Within ωB97M-V/C-PCM//B3LYP-D4, the wet-etch step in which H$_{3}$PO$_{4}$ in water breaks the Si-N bond of the SiBN cluster model Si(OH)$_{3}$-NHBH$_{2}$ (3 further explicit waters, etchant at 1 mol/L, an alternative to the lowest path found, associative path) (remark: this method missed its lab check; ωB97M-V's Si-N barriers are far below those from measured etch rates) is found to have a largest free energy barrier at 25 °C measured from the reactants or any preceding minimum of 110.8 kJ mol⁻¹.

the breaking of the Ge-Si bond in a cluster model of SiGe, Ge(SiH$_{3}$)(OH)$_{2}$-SiH$_{3}$, on reaction with HF$_{2}$⁻ in the aqueous phase (4 further explicit waters, etchant at 1 mol/L, direct path with no adduct) was studied in LC-ωPBE-D3(BJ)/SMD//B3LYP-D4 (remark: this method missed its lab check; ωB97M-V's barriers for Ge and SiGe are far above those from measured etch rates), where its largest free energy barrier at 25 °C measured from the reactants or any preceding minimum equals 148.5 kJ mol⁻¹ and its log10 of the Eyring rate constant per bond (s⁻¹) at 25 °C and 1 M etchant equals -13.2.

the aqueous cleavage of the Sn-O bond of Sn(OH)3-OGa(OH)2(H2O) (a cluster model of an oxide of In, Ga, Zn or Sn, such as IGZO or ITO) by H2O2 (keeping its O-O bond) (3 further explicit waters, etchant at 1 mol/L, a path on which the metal first binds the new group) was studied in ωB97M-V/C-PCM//B3LYP-D4 (remark: this method missed its lab check; the metal has fewer neighbors than in many solids, so may react far more easily than its film; the metal may hold too few waters; ωB97M-V's barriers on metals are below measured ones; forms with a further bridge, which can be much lower, were left out), where its largest free energy barrier at 25 °C measured from the reactants or any preceding minimum equals 66.4 kJ mol⁻¹ and its log10 of the Eyring rate constant per bond (s⁻¹) at 25 °C and 1 M etchant equals 1.2.

the aqueous cleavage of the Sc-O bond of Sc(OH)F(H2O)-OSc(OH)2(H2O) (a cluster model of Sc2O3) by H3PO4 (3 further explicit waters, etchant at 1 mol/L, a path on which the metal first binds the new group) was studied in LC-ωPBE-D3(BJ)/SMD//B3LYP-D4 (remark: this method missed its lab check; rough, as its top isn't a saddle; the metal has fewer neighbors than in many solids, so may react far more easily than its film; the metal may hold too few waters; ωB97M-V's barriers on metals are below measured ones; forms with a further bridge, which can be much lower, were left out), where its largest free energy barrier at 25 °C measured from the reactants or any preceding minimum equals 26.7 kJ mol⁻¹ and its log10 of the Eyring rate constant per bond (s⁻¹) at 25 °C and 1 M etchant equals 8.1.

the aqueous cleavage of the Si-H bond of Si(OH)-H on an edge of a ten-atom cage cut from silicon and capped with H, as on a (100) face (a cluster model of silicon) by F⁻ (3 further explicit waters, etchant at 1 mol/L, associative path) was studied in ωB97M-V/C-PCM//B3LYP-D4 (remark: this method missed its lab check), where its largest free energy barrier at 25 °C measured from the reactants or any preceding minimum equals 80.0 kJ mol⁻¹ and its log10 of the Eyring rate constant per bond (s⁻¹) at 25 °C and 1 M etchant equals -1.2.

Within r2SCAN-D4/SMD//B3LYP-D4, the breaking of the Ge-Sn bond in a cluster model of GeSn, Ge(OH)$_{3}$-SnH$_{3}$, on reaction with HF$_{2}$⁻ in the aqueous phase (3 further explicit waters, etchant at 1 mol/L, associative path) (remark: this method missed its lab check) is found to have a largest free energy barrier at 25 °C measured from the reactants or any preceding minimum of 94.9 kJ mol⁻¹ and a log10 of the Eyring rate constant per bond (s⁻¹) at 25 °C and 1 M etchant of -3.8.

Within PBE0-D3(BJ)/SMD//B3LYP-D4, Si–N bond cleavage in the silicon nitride cluster model Si(NH$_{2}$)$_{3}$-NH$_{2}$ by HF with HCl in aqueous solution (3 further explicit waters, etchant at 1 mol/L, its parts already together, associative path) (remark: this method missed its lab check; ωB97M-V's Si-N barriers are far below those from measured etch rates) is found to have a largest free energy barrier at 25 °C measured from the reactants or any preceding minimum of 41.2 kJ mol⁻¹ and a log10 k (Eyring, per bond, k in s⁻¹, 25 °C, 1 M preassociated etchant) of 5.6.

Within LC-ωPBE-D3(BJ)/SMD//B3LYP-D4, the oxidation of the Si–Si bond in the silicon cluster model SiH$_{2}$(OH)-SiH$_{2}$F by HO$_{2}$⁻ in aqueous solution (3 further explicit waters, etchant at 1 mol/L, multistep oxidation) (remark: this method missed its lab check) is found to have a largest free energy barrier at 25 °C measured from the reactants or any preceding minimum of 44.3 kJ mol⁻¹ and a log10 of the Eyring rate constant per bond (s⁻¹) at 25 °C and 1 M etchant of 5.0.

Within ωB97M-V/C-PCM//B3LYP-D4, Si–O bond cleavage in SiF$_{3}$-OAs(OH)$_{2}$ (a cluster model of As-doped oxide) by aqueous H$_{3}$PO$_{4}$ (3 further explicit waters, etchant at 1 mol/L, associative path) (remark: this method missed its lab check) is found to have a largest free energy barrier at 25 °C measured from the reactants or any preceding minimum of 52.0 kJ mol⁻¹ and a log10 of the Eyring rate constant per bond (s⁻¹) at 25 °C and 1 M etchant of 3.7.

low-k OSG Si-O scission by OH⁻(aq) with N(CH$_{3}$)$_{4}$⁺(aq) (cluster model Si(CH$_{3}$)(OH)$_{2}$-OSiH$_{3}$) (3 further explicit waters, etchant at 1 mol/L, its parts already together, associative path) was studied in ωB97M-V/C-PCM//B3LYP-D4 (remark: this method missed its lab check), where its largest free energy barrier at 25 °C measured from the reactants or any preceding minimum equals 59.2 kJ mol⁻¹ and its log10 k (Eyring, per bond, k in s⁻¹, 25 °C, 1 M preassociated etchant) equals 2.4.

the aqueous cleavage of the Si-Si bond of Si(AsH2)(SiH3)(OH)-SiH3 (a cluster model of silicon with arsenic) by water (3 further explicit waters, in pure water, an alternative to the lowest path found, associative path) was studied in ωB97M-V/SMD//B3LYP-D4 (remark: this method missed its lab check), where its largest free energy barrier at 25 °C measured from the reactants or any preceding minimum equals 109.5 kJ mol⁻¹.

Within ωB97M-V/C-PCM//B3LYP-D4, the aqueous cleavage of the Si-N bond of Si(CH3)(NH2)2-NHSiH3 (a cluster model of SiCN) by water (helped by H3PO4) (3 further explicit waters, etchant at 1 mol/L, an alternative to the lowest path found, associative path) (remark: this method missed its lab check; ωB97M-V's Si-N barriers are far below those from measured etch rates) is found to have a largest free energy barrier at 25 °C measured from the reactants or any preceding minimum of 62.9 kJ mol⁻¹.

Within ωB97M-V/SMD//B3LYP-D4, the attack of H$_{3}$PO$_{4}$(aq) that breaks the Si–N bond of Si(OH)$_{3}$-NH$_{2}$ (a cluster representing silicon nitride) (4 further explicit waters, etchant at 1 mol/L, associative path) (remark: this method missed its lab check; ωB97M-V's Si-N barriers are far below those from measured etch rates) is found to have a largest free energy barrier at 25 °C measured from the reactants or any preceding minimum of 21.3 kJ mol⁻¹ and a log10 of the Eyring rate constant per bond (s⁻¹) at 25 °C and 1 M etchant of 9.1.

the breaking of the Zr-O bond in a cluster model of ZrO$_{2}$, Zr(OH)$_{2}$F-OZr(OH)$_{3}$, by HF with H$_{3}$O⁺ participation in the aqueous phase (3 further explicit waters, etchant at 1 mol/L, its parts already together, an alternative to the lowest path found, a path on which the metal first binds the new group) was studied in ωB97M-V/SMD//B3LYP-D4 (remark: this method missed its lab check; the metal has fewer neighbors than in many solids, so may react far more easily than its film; the metal may hold too few waters; ωB97M-V's barriers on metals are below measured ones; forms with a further bridge, which can be much lower, were left out), where its largest free energy barrier at 25 °C measured from the reactants or any preceding minimum equals 60.5 kJ mol⁻¹.

Within LC-ωPBE-D3(BJ)/SMD//B3LYP-D4, Si–N bond cleavage by aqueous OH⁻ in the silicon nitride cluster model Si(NH$_{2}$)F$_{2}$-NHSiH$_{3}$ (3 further explicit waters, etchant at 1 mol/L, associative path) (remark: this method missed its lab check; ωB97M-V's Si-N barriers are far below those from measured etch rates) is found to have a largest free energy barrier at 25 °C measured from the reactants or any preceding minimum of 52.7 kJ mol⁻¹ and a log10 of the Eyring rate constant per bond (s⁻¹) at 25 °C and 1 M etchant of 3.6.

the aqueous cleavage of the Si-O bond of Si(OSiH3)3-OH (a cluster model of SiO2) by HF with HCl (3 further explicit waters, etchant at 1 mol/L, its parts already together, an alternative to the lowest path found, associative path) was studied in LC-ωPBE-D3(BJ)/SMD//B3LYP-D4 (remark: this method missed its lab check), where its largest free energy barrier at 25 °C measured from the reactants or any preceding minimum equals 71.0 kJ mol⁻¹.

Within LC-ωPBE-D3(BJ)/SMD//B3LYP-D4, the breaking of the Si-O bond in a cluster model of SiO$_{2}$, Si(OH)$_{2}$F-OSi(OH)$_{3}$, on reaction with OH⁻ in the aqueous phase (4 further explicit waters, etchant at 1 mol/L, associative path) (remark: this method missed its lab check) is found to have a largest free energy barrier at 25 °C measured from the reactants or any preceding minimum of 38.5 kJ mol⁻¹ and a log10 of the Eyring rate constant per bond (s⁻¹) at 25 °C and 1 M etchant of 6.0.

Within r2SCAN-D4/SMD//B3LYP-D4, the aqueous cleavage of the Si-Si bond of Si(NH2)3-SiH3 (a cluster model of silicon-rich nitride) by HF (3 further explicit waters, etchant at 1 mol/L, an alternative to the lowest path found, associative path) (remark: this method missed its lab check) is found to have a largest free energy barrier at 25 °C measured from the reactants or any preceding minimum of 79.6 kJ mol⁻¹.

the attack of OH⁻ on Si(OH)$_{3}$-OTi(OH)$_{3}$ (a cluster representing titanium silicate) that breaks the Si–O bond in water (3 further explicit waters, etchant at 1 mol/L, associative path) was studied in PBE0-D3(BJ)/SMD//B3LYP-D4 (remark: this method missed its lab check; the metal has fewer neighbors than in many solids, so may react far more easily than its film; the metal may hold too few waters; forms with a further bridge, which can be much lower, were left out), where its largest free energy barrier at 25 °C measured from the reactants or any preceding minimum equals 79.1 kJ mol⁻¹ and its log10 of the Eyring rate constant per bond (s⁻¹) at 25 °C and 1 M etchant equals -1.1.

the aqueous cleavage of the B-O bond of B(OH)2-OH by H2O2 (keeping its O-O bond) (3 further explicit waters, etchant at 1 mol/L, associative path) was studied in r2SCAN-D4/SMD//B3LYP-D4 (remark: this method missed its lab check), where its largest free energy barrier at 25 °C measured from the reactants or any preceding minimum equals 47.6 kJ mol⁻¹ and its log10 of the Eyring rate constant per bond (s⁻¹) at 25 °C and 1 M etchant equals 4.5.

OH⁻-mediated Si–O bond scission in aqueous Si(CH$_{3}$)$_{3}$-OSi(OH)$_{3}$ (a molecular model of a silylated oxide or low-dielectric-constant film) (3 further explicit waters, etchant at 1 mol/L, associative path) was studied in r2SCAN-D4/SMD//B3LYP-D4 (remark: this method missed its lab check), where its largest free energy barrier at 25 °C measured from the reactants or any preceding minimum equals 87.8 kJ mol⁻¹ and its log10 of the Eyring rate constant per bond (s⁻¹) at 25 °C and 1 M etchant equals -2.6.

the aqueous cleavage of the Si-Si bond of Si(OSiH3)(SiH3)(OH)-SiH3 (a cluster model of silicon with oxygen) by F⁻ (3 further explicit waters, etchant at 1 mol/L, associative path) was studied in PBE0-D3(BJ)/SMD//B3LYP-D4 (remark: this method missed its lab check), where its largest free energy barrier at 25 °C measured from the reactants or any preceding minimum equals 52.3 kJ mol⁻¹ and its log10 of the Eyring rate constant per bond (s⁻¹) at 25 °C and 1 M etchant equals 3.6.

the aqueous cleavage of the Si-O bond of Si(OH)3-OCH3 (a cluster model of deposited SiO2) by HF (3 further explicit waters, etchant at 1 mol/L, an alternative to the lowest path found, associative path) was studied in PBE0-D3(BJ)/SMD//B3LYP-D4 (remark: this method missed its lab check), where its largest free energy barrier at 25 °C measured from the reactants or any preceding minimum equals 79.1 kJ mol⁻¹.

Within ωB97M-V/C-PCM//B3LYP-D4, Si-O cleavage by aqueous HF/CH3COOH in a SiF$_{3}$-OSi(OH)$_{3}$ cluster representing SiO$_{2}$ (3 further explicit waters, etchant at 1 mol/L, its parts already together, associative path) (remark: this method missed its lab check) is found to have a largest free energy barrier at 25 °C measured from the reactants or any preceding minimum of 33.6 kJ mol⁻¹ and a log10 k (Eyring, per bond, k in s⁻¹, 25 °C, 1 M preassociated etchant) of 6.9.